BiAl(BO3)2 in C2 by r2SCAN+rVV10 => bulk modulus 33 GPa
YWN2 in No. 2 by DFT (r2SCAN) => density 10.57 g/cm³, cohesive energy 6.47 eV/atom
Pb4SeS3 in R-3m by r2SCAN+rVV10 => shear modulus 32 GPa, Young's modulus 82 GPa
BaSrIr in No. 11 by r2SCAN+rVV10 => density 5.78 g/cm³, energy above competing phases 43 meV/atom, cohesive energy 4.11 eV/atom, states at Fermi level 0.74 per eV per atom
Li2Si (01-12) in No. 166 by r2SCAN+rVV10 => surface energy 0.56 J/m2
Hf2SiPTe2 in P-4m2, (001) surface by r2SCAN+rVV10 => work function 4.52 eV
FeB-type LaSi by r2SCAN+rVV10 => elongation of the equilibrium shape 1.07, flatness of the equilibrium shape 1.13, share of the equilibrium shape on its main form of face 27 %, mean surface energy of the equilibrium shape 1.117 J/m², formation energy of a 5 nm particle -0.593 eV per atom, sphericity of the equilibrium shape 0.95
CuCd2GaTe4 in No. 121, temperature: 300, doping: 20 by r2SCAN's bands with HSE06's correction to the gap (with spin-orbit coupling) => theoretical band gap with spin-orbit coupling, negative for an overlap 1.08 eV
Nb3AlC2 in No. 194, Na at infinite dilution by DFT (r2SCAN) => heat of solution of Na on Al's site 2.13 eV, heat of solution of Na on Al's site at saturation 2.13 eV, change of volume by one atom of Na on Al's site 6.4 Å³
TaW (111) in No. 65 by DFT (r2SCAN) => work function 4.81 eV
SnGe3 (112) in No. 115 by DFT (r2SCAN) => surface energy 0.94 J/m2
hexagonal perovskite Ba5Ta4O15 by the study of doping limits (r2SCAN, against HSE06's band edges) => n-type doping limit below the conduction-band bottom -0.05 eV, p-type doping limit above the valence-band top 1.26 eV
WAl31 in No. 221 by DFT (r2SCAN) => net moment 0.00 μB/atom
Zr2Ta2C3 in No. 12 by DFT (r2SCAN) => net moment 0.00 μB/atom
In2SiS3 in No. 2 by DD-RSH-CAM => theoretical band gap by DD-RSH-CAM 2.02 eV
Nd5Ni6In11 (010) in No. 65, NM calculation by DFT (r2SCAN) => surface energy 0.96 J/m2
Ba2FeUO6 in No. 225, Co interstitial (Co_i) by r2SCAN+U (remark: with the framework broken) => binding energy of one added Co atom -3.63 eV
Eu3InN (211) in No. 221 by DFT (r2SCAN) => surface energy 0.82 J/m2
CrMo7S16 in No. 187 by r2SCAN+rVV10 => volume 17.9 Å³/atom
Sr2Pd5Zn4 (010) in No. 69 by DFT (r2SCAN) => adsorption energy of whole H2S in r2SCAN -0.77 eV
Zr4Sb3 in I-43d by DFT (r2SCAN) => net moment 0.00 μB/atom
DyCu7Al5 in No. 44 by DFT (r2SCAN) => mean energy of a set of vacancies 1.01 eV
tetragonal MoB (112) by DFT (r2SCAN) => surface energy 2.72 J/m2
CaFe2As2 (001) in No. 139 by RPBE => adsorption energy of COOH by RPBE -0.86 eV, adsorption energy of HCOO by RPBE -2.77 eV, adsorption energy of COOH less that of HCOO by RPBE 1.911 eV
ZrSnO4 in No. 13 by G0W0@r2SCAN => theoretical band gap by G0W0 5.73 eV
GaAl3N4 in No. 6, Pt-for-Ga substitution (Pt_Ga) by the study of a defect (r2SCAN, against HSE06's band edges) => defect's formation energy in mid-gap, under the growth that favours it 6.84 eV
defect chalcopyrite ZnAl2Te4 by DFT (r2SCAN) => energy of formation -0.58 eV/atom
TiSe3 in P21/m, (102) surface by r2SCAN+D4 => surface energy 0.22 J/m2
CaMgPb in No. 62 by DFT (r2SCAN) => shear modulus 31 GPa, Young's modulus 75 GPa
Cu2MoO4 in No. 70, Cr-for-Mo substitution (Cr_Mo) by the study of a defect (r2SCAN, against HSE06's band edges) => defect's formation energy in mid-gap, under the growth that favours it 1.13 eV
NiIrGe2 in Pmc21, (110) surface by DFT (r2SCAN) => adsorption energy of H2O by r2SCAN -0.38 eV, adsorption energy of NH3 by r2SCAN -0.75 eV, adsorption energy of H2O less that of NH3 by r2SCAN 0.366 eV
HgZr(AsO4)2 in No. 12 by r2SCAN+rVV10 => theoretical band gap 3.31 eV